Formula & Symmetry & Case & Method & Remark & Migration volume (along b) [Å³] & Vineyard attempt frequency (along b) [THz] & Magnitude of the saddle's imaginary frequency (along b) [THz] \\
\hline
Al6Re & Cmcm & interstitial Re & DFT (r2SCAN) & not checked against measurements; a lower path may exist & -1.9 & 2.0 & 2.0 \\